DFT results

Measurements on TiO2 (phase not stated) find a band gap of 3.2 eV. DFT-r2SCAN predicts that hollandite titanium dioxide has a theoretical bandgap energy of 3.04 eV.